Calculations on the etch step (*O)Si(CH3)3 + HF(g) + MeOH(g) → (*O)SiF(CH3)2 + CH3OH(g) + CH4(g) (HF replacing CH3, with MeOH as the proton's relay) on α-cristobalite SiO2(101) with 2.4 OSiMe3 and 2.4 OH per nm² (1.63 nm² cell) with r²SCAN+rVV10 yield an interatomic Si-F distance in the activated complex (bond made by the reaction) of 1.81 Å, an interatomic O-H distance in the activated complex (bond made by the reaction) of 1.00 Å, an interatomic C-H distance in the activated complex (bond made by the reaction) of 1.41 Å, a fluorine-hydrogen distance in the transition-state geometry, for the bond that breaks of 1.62 Å, an oxygen-hydrogen distance in the transition-state geometry, for the bond that breaks of 1.21 Å and a silicon-carbon distance in the transition-state geometry, for the bond that breaks of 2.03 Å.